## monoclinic ZrTiTa4Mo6 (space group No. 12), under 2.5 GPa pressure
PET-OMat-S (machine-learned potential) results
volume: 16.7 Å³ per atom

## rhombohedral Sc2Se3 (space group No. 148)
DFT-PBEsol results
hole mass (harmonic mean over directions): 0.289 m_e
shear modulus (Hill average): 32.57 GPa
Young's modulus (Hill average): 80.75 GPa
elastic constant C11: 95.56 GPa
elastic constant C12: 28.35 GPa

## orthorhombic Zr2VN (space group No. 71)
PET-MAD-S 1.6 (machine-learned potential) results
volume: 16.2 Å³ per atom

## ZrNiSi (space group Imma)
DFT-HSE06 results
density of states within about 0.2 eV of the Fermi level: 0.511 states/eV per atom
shear modulus (Hill average): 107.5 GPa
Young's modulus (Hill average): 268.5 GPa
Poisson's ratio (Hill average): 0.249
longitudinal speed of sound in a polycrystal: 6.820 km/s
transverse speed of sound in a polycrystal: 3.941 km/s